{"compound": "Pb4 S1 Se3", "space_group": "P4/mmm, no. 123", "method": "r2SCAN", "remark": "doubtful: it includes the strain energy of another functional's geometry", "enthalpy of formation [eV per atom]": -0.69}
{"compound": "Ga6 Mg1 Zr1", "space_group": "C2/m, no. 12", "system": "C2/m-ordered", "method": "GAM", "remark": "doubtful: it includes the strain energy of another functional's geometry", "enthalpy of formation [eV per atom]": -0.41}
{"compound": "C1 Si1 Ta3", "space_group": "Cmcm, no. 63", "method": "r2SCAN-L", "remark": "doubtful: it includes the strain energy of another functional's geometry", "enthalpy of formation [eV per atom]": -0.61}
{"compound": "Ag2 Nb3", "space_group": "P6_3/mmc, no. 194", "method": "PBEsol", "enthalpy of formation [eV per atom]": 0.80}
{"compound": "Al1 Ba2 O6 Ta1", "space_group": "Fm-3m, no. 225", "method": "MACE-MPA-0+D3(BJ) (machine-learned potential)", "enthalpy of formation [eV per atom]": -3.24}
{"compound": "C4 Si1 Ta2 Zr1", "space_group": "P3m1, no. 156", "method": "r2SCAN-L", "enthalpy of formation [eV per atom]": -0.11}
{"compound": "Bi1 In3 Sn1", "space_group": "P2_1/m, no. 11", "method": "MACE-MPA-0 (machine-learned potential)", "remark": "doubtful: it relaxed to a cell whose proportions differ from the given one's by over 8%", "enthalpy of formation [eV per atom]": 0.01}
{"compound": "Au1 Ba1 Mg1", "space_group": "P-62m, no. 189", "method": "r2SCAN+D4", "remark": "doubtful: it includes the strain energy of another functional's geometry", "enthalpy of formation [eV per atom]": -0.56}
{"compound": "Fe6 Ga2 N1", "space_group": "Fm-3m, no. 225", "method": "r2SCAN", "enthalpy of formation [eV per atom]": -0.04}
{"compound": "Hf3 Pd1 Pt1 Zr3", "space_group": "R3, no. 146", "method": "HSE06", "enthalpy of formation [eV per atom]": -0.44}
{"compound": "Pd5 Si1", "space_group": "C2/m, no. 12", "method": "WC", "remark": "doubtful: it includes the strain energy of another functional's geometry", "enthalpy of formation [eV per atom]": -0.37}
{"compound": "Rb2InBiBr6", "space_group": "R3", "method": "HSE06", "enthalpy of formation [eV per atom]": -1.30}
{"compound": "Pd1 Sn1", "space_group": "Pnma, no. 62", "method": "rVV10", "enthalpy of formation [eV per atom]": -0.48}
{"compound": "Au3 Cs1 K2 Sb2", "space_group": "R-3m, no. 166", "method": "HSE06", "enthalpy of formation [eV per atom]": -0.54}
{"compound": "Ag1 Cu1 Ga2 S3 Te1", "space_group": "Cm, no. 8", "method": "rMS-RPBEl", "remark": "doubtful: it includes the strain energy of another functional's geometry", "enthalpy of formation [eV per atom]": -0.34}
{"compound": "Cu4 Gd1 Sc1", "space_group": "Pmna, no. 53", "method": "HSE06", "remark": "doubtful: it includes the strain energy of another functional's geometry", "enthalpy of formation [eV per atom]": -0.16}
{"compound": "Ge2 V1", "space_group": "P6_222, no. 180", "method": "AM05", "remark": "doubtful: it includes the strain energy of another functional's geometry", "enthalpy of formation [eV per atom]": -0.29}
{"compound": "C5H10N2S2", "space_group": "C2/c, no. 15", "method": "r2SCAN+D3(BJ)", "enthalpy of formation [eV per atom]": -0.09}
{"compound": "double perovskite LiLa2OsO6", "method": "r2SCAN", "remark": "doubtful: it includes the strain energy of another functional's geometry", "enthalpy of formation [eV per atom]": -2.75}
{"compound": "Cu1 Hf1 In1 Pd1", "space_group": "F-43m, no. 216", "method": "LAK", "enthalpy of formation [eV per atom]": -0.39}
{"compound": "Mn3CoNi4", "space_group": "P4/mmm", "method": "PBEsol", "enthalpy of formation [eV per atom]": 0.03}
{"compound": "Be1 Cd1 Hg1 Te3", "space_group": "Cm, no. 8", "method": "PBEsol", "enthalpy of formation [eV per atom]": -0.26}
{"compound": "Hf2 O8 Si1 Ti1", "space_group": "P2/m, no. 10", "method": "r2SCAN", "enthalpy of formation [eV per atom]": -3.41}
{"compound": "FeCo2InN", "space_group": "P4/mmm", "method": "r2SCAN", "remark": "doubtful", "enthalpy of formation [eV per atom]": 0.00}